compound & system & theory & remark & result \\
\hline
a free-standing (010) film of 6 cation layers cut from monoclinic (P21/c) HfO2 & at -1.5% biaxial strain, bare & r2SCAN+rVV10 & not checked against measurements & mean bond length in cation layer 1 (counted from the surface, mean of both faces) 2.065 Å; mean bond length in cation layer 2 (counted from the surface, mean of both faces) 2.115 Å; mean bond length in cation layer 3 (counted from the surface, mean of both faces) 2.109 Å \\
antipolar Pbca ZrO$_{2}$ (100) slab in vacuum (12 cation layers) & indexed on a 10.1 × 5.3 × 5.1 Å cell, bare & r2SCAN+rVV10 & not checked against measurements & mean bond length in cation layer 1 (counted from the surface, mean of both faces) 2.088 Å; mean bond length in cation layer 2 (counted from the surface, mean of both faces) 2.146 Å; mean bond length in cation layer 3 (counted from the surface, mean of both faces) 2.153 Å; mean bond length in cation layer 4 (counted from the surface, mean of both faces) 2.150 Å; mean bond length in cation layer 5 (counted from the surface, mean of both faces) 2.150 Å; mean bond length in cation layer 6 (counted from the surface, mean of both faces) 2.150 Å \\
t-Hf$_{0.5}$Zr$_{0.5}$O$_{2}$ (100) slab in vacuum (P42/nmc, 5 cation layers) & indexed on a 3.6 × 3.6 × 5.2 Å cell, Hf and Zr in alternate planes, bare & r2SCAN+rVV10 & not checked against measurements & mean bond length in cation layer 1 (counted from the surface, mean of both faces) 2.118 Å; mean bond length in cation layer 2 (counted from the surface, mean of both faces) 2.173 Å; mean bond length in cation layer 3 (counted from the surface, mean of both faces) 2.127 Å \\